r²SCAN run on U2AsN2 [P-3m1, no. 164] finished: C11 = 231 GPa, C12 = 90.9 GPa, C13 = 81.2 GPa, C33 = 224 GPa, C44 = 90.7 GPa, C14 = -5.8 GPa
r²SCAN run on CuTi4Si4 [C2/m, no. 12] finished: C46 = -2.3 GPa
r2SCAN+U run on FeLiSi2O6 pyroxene [C2/c, no. 15] finished: pressure coefficient of the band gap dE_g/dP = -3.7 meV/GPa, calculated dE_g/d ln V = 0.43 eV, calculated direct band gap deformation potential ∂Eg,dir/∂ln V = -0.35 eV, slope of ln(magnetic moment) vs. ln(volume) = 0.03, modulus of hydrostatic compression = 116 GPa
r2SCAN+rVV10 run on CsSrAs [Pnma] finished: electron effective mass m* = 0.53 m_e
r²SCAN run on CoGdSi2 [Cmcm, no. 63] finished: bulk modulus = 129 GPa
r2SCAN+rVV10 run on C16H12N2O8Zn [Fdd2, no. 43] finished: magnitude of CQ(Zn) = 4.68 MHz, highest Zn NQR frequency = 1.38 MHz
r²SCAN run on TiCs2P4O13 [P-1, no. 2] finished: electron effective mass along [100] = 3.5 m_e
r²SCAN run on In4Pd2YBa [Amm2, no. 38] finished: real dielectric function ε1(633 nm) = 2.0, imaginary part of the relative permittivity at 633 nm = 23
r²SCAN run on AgCuPt2 [R-3m, no. 166] finished: Pt 5d orbital occupancy per atom = 9.1, band center ε_5d − EF of occupied Pt states = -3.15 eV, Cu 3d orbital occupancy per atom = 9.8, band center ε_3d − EF of occupied Cu states = -2.23 eV, Ag 4d orbital occupancy per atom = 9.9, band center ε_4d − EF of occupied Ag states = -4.63 eV
r²SCAN run on Sn2ThO6 [C2/m, no. 12] finished: calculated direct gap Eg,dir with spin-orbit coupling included = 3.40 eV
r²SCAN run on InNiSr [Pnma, no. 62] finished: magnitude of CQ(Ni) = 6.63 MHz, highest Ni NQR frequency = 3.35 MHz, indium electric field gradient (Vzz) = -7.48 ×10²¹ V/m², η of the EFG at In = 0.16, magnitude of CQ(In) = 140 MHz, highest In NQR frequency = 23.2 MHz
r²SCAN run on In2Pt8As [P4/mmm, no. 123] finished: L* value = 85, CIE a* = 0.00, CIELAB b* (+ yellow, − blue) = 3, colour coordinate C* (CIELAB) = 3
r²SCAN run on VPa3Ba4O12 [Im-3m, no. 229] finished: average volume of barium atoms by Bader partitioning = 24.7 Å³, average volume of protactinium atoms by Bader partitioning = 15.4 Å³, average volume of vanadium atoms by Bader partitioning = 10.6 Å³, average volume of oxygen atoms by Bader partitioning = 14.9 Å³
r²SCAN run on Sn3PtSr3 [C2/m, no. 12] finished: average volume of strontium atoms by Bader partitioning = 21.2 Å³, average volume of platinum atoms by Bader partitioning = 32.0 Å³, average volume of tin atoms by Bader partitioning = 38.9 Å³
r2SCAN+rVV10 run on W3MoSe6S2 [P3m1] finished: calculated band-gap energy = 0.6 eV
r²SCAN run on ZnNi8Co2 [C2/m, no. 12] finished: atomic volume = 11 Å³ per atom
r2SCAN+rVV10 run on SnLa4SeS2 [P2/m, no. 10] finished: interband part of Im ε(ω) at a photon energy of 3 eV = 6.1, interband part of Im ε(ω) at a photon energy of 5 eV = 6.1
r²SCAN run on Mg3Co2Al7 [C2/c] finished: ΔHf = -0.2 eV per atom
r2SCAN+U run on NiSbBO5 [C2/c, no. 15] finished: atomic volume = 10 Å³ per atom
r2SCAN+rVV10 run on Bi6PbS10 [R-3m, no. 166] finished: electron effective mass m* = 0.27 m_e
r²SCAN run on Pt9FeHf2 [P4/mmm, no. 123] finished: atomic volume = 16 Å³ per atom
r2SCAN+U run on Mo2La3O10 [P1, no. 1] finished: C44 = 41.1 GPa, C55 = 50.8 GPa, C66 = 54.9 GPa, C14 = 3.4 GPa, C15 = -5.4 GPa, C16 = -9.2 GPa
r²SCAN run on Mo4Ti2Si5 [Ibam, no. 72] finished: partial DOS of Ti 3d states at EF per eV and Ti atom = 1.03, partial DOS of Mo 4d states at EF per eV and Mo atom = 0.80, partial DOS of Si 3p states at EF per eV and Si atom = 0.092
r²SCAN run on NiPtGa2 [C2/m] finished: atomic volume = 15 Å³ per atom
r²SCAN run on RbAcH2F6 [C2/c, no. 15] finished: electron effective mass m* = 0.50 m_e
r2SCAN+U run on CaCo3C4O12 [P1, no. 1] finished: total magnetic moment per atom = 0.0 μ_B/atom
r2SCAN+rVV10 run on C6H14N8O2 [C2/c] finished: C 2p orbital occupancy per atom = 2.9, carbon 2p band centre (filled states only, valence band top at zero) = -3.66 eV, H 1s orbital occupancy per atom = 0.6, hydrogen 1s band centre (filled states only, valence band top at zero) = -4.47 eV, O 2p orbital occupancy per atom = 5.1, oxygen 2p band centre (filled states only, valence band top at zero) = -2.61 eV
r2SCAN+U run on Rb2EuBr4 [Pbam] finished: average spin moment per Eu atom including induced moments = 6.96 μ_B
r²SCAN run on Y2Ni4AuGe3 [P-4m2] finished: unscreened Drude plasma energy = 4.53 eV, unscreened plasma energy (minimum over polarisation directions) = 3.73 eV, lowest plasmon energy ħω_pl = 15.18 eV, negative of the ratio of the real to the imaginary part of the permittivity at 633 nm = 0.19, opaque-surface solar absorptance α_sol = 40 %, luminous transmittance of a 10 nm thick film = 31 %
r²SCAN run on Bi4CuPd15 [P4/mmm, no. 123] finished: calculated band-gap energy = 0.0 eV
HSE run on Nd3TaO7 [C2221] (remark: 4f levels left out) finished: calculated direct band gap = 5.38 eV, calculated band gap including spin-orbit coupling = 5.03 eV, calculated direct gap Eg,dir with spin-orbit coupling included = 5.26 eV
r2SCAN shifted to the HSE06 gap run on Tl2Cu2HfS4 [C2/m] finished: refractive index (589 nm, 4° from c) = 3.30, refractive index along the b axis at 589 nm = 3.39, refractive index at 589 nm nearly normal to the bc plane = 3.56